Calculated properties

Compound, Symmetry, Case, Method, Remark, Result
SrZnSb₂(100), I4/mmm, 10.9-Å-thick slab, DFT (PBEsol), -, surface formation energy 0.70 J/m^2
CuBiS2, R-3m, "(11-20) surface, 4.2 Å film", HLE16, -, VBM depth below vacuum 6.51 eV
Cs₅AuO₂Se, P4/mmm, "neutral antisite Au on the Se sublattice (Au(Se)), 36-atom supercell", r2SCAN meta-GGA, -, total spin magnetic moment of the cell 1 μB; maximum local spin moment 0.062 μB
chalcopyrite ZnSnSb₂, -, "Na at the Zn position (Na(Zn)), 1 of 8 replaced", r2SCAN meta-GGA, -, energy of substitution 0.77 eV
TeP₂O₆Cl₂, P3̄, -, HSE06+D3, -, atomic volume 20.1 A^3/atom
SrGe₂O₅, C2/c, "Rb at the Sr position (Rb(Sr)), 1 of 4 replaced", GW (G₀W₀@r²SCAN), -, calculated widest gap in the density of states around EF 2.513 eV; calculated occupied-unoccupied gap 1.927 eV
MnAlSi, P4/nmm, -, MACE-MPA-0 (machine-learned potential), -, atomic volume 14.0 A^3/atom
BaRh₂In₉, P6/mmm, "Pd at the Rh position (Pd(Rh)), 1 of 4 replaced", r²SCAN+SOC, -, energy of substitution 0.44 eV
V₃WAl₂C₂, P3m1, "neutral antisite vanadium on the Al sublattice (next to 6 Al, 3 V and 3 W), 32-atom supercell", r²SCAN+SOC, -, D(E) averaged from about 0.4 eV below to about 0.4 eV above EF 0.555 states/eV per atom
Cs₂InCrI₆, Fm3̄m, "neutral In-site vacancy (V(In)), 40-atom supercell", DFT (PBEsol), "not the ground state; doubtful: the moment doesn't fit the electron count, so bands are partly filled on this k-mesh", calculated widest gap in the density of states around EF 0.381 eV; calculated occupied-unoccupied gap 0.000 eV
TiCoSi, P6̄2m, "Ag at the Co position (Ag(Co)), 1 of 9 replaced", HSE06 hybrid DFT, -, energy of substitution 1.50 eV
Ta₄VGe₃, I4/mcm, -, HSE06 hybrid DFT, -, D(E) averaged from about 0.4 eV below to about 0.4 eV above EF 0.376 states/eV per atom
TaNb₃Zn₁₂, P6̄m2, -, r2SCAN meta-GGA, -, D(E) averaged from about 0.4 eV below to about 0.4 eV above EF 0.531 states/eV per atom
MnAu₂Ag₆(100), C2/m, 11.7-Å-thick slab, r²SCAN+rVV10, -, electron work function 4.18 eV
Pb5Ge3O11, P3, -, r²SCAN+rVV10, -, enthalpy of formation -1.60 eV/atom
WMoSeTe₃, -, "neutral Te-site vacancy (V(Te)) (site 1 of 3) in a sheet, 36-atom supercell", r2SCAN meta-GGA, doubtful, EA 4.24 eV